Simulation summary

1. diamond-cubic Ge (Fd-3m), Sb on Ge's site next to a vacancy of Ge, at the measured lattice, charge -1, spin 1, about C3v symmetry, nucleus: Sb with 3 Ge at 2.66 Å, part of the defect, 3.36 Å from the atom with the most spin: r²SCAN on HSE06 geometries (remark: the ground state is unsure; probably depends on the cell's size; the isotropic part lacks core polarization; in a test radical the isotropic part was over 25% off the all-electron value) isotropic ¹²¹Sb hyperfine coupling a 15.1 MHz, axial ¹²¹Sb hyperfine coupling b (A∥ = a + 2b) 0.17 MHz
2. diamond cubic silicon, Sb–Se complex (SbSi–SeSi), charge 0, spin 1/2, about C3v symmetry, nucleus: Sb with 3 Si at 2.54 to 2.55 Å, part of the defect, 3.94 Å from the atom with the most spin: DD-PBE0 on HSE06 geometries (remark: probably depends on the cell's size; rough, as it's sensitive to the k-mesh; the isotropic part lacks core polarization) isotropic ¹²¹Sb hyperfine coupling a 176 MHz, axial ¹²¹Sb hyperfine coupling b (A∥ = a + 2b) 1.12 MHz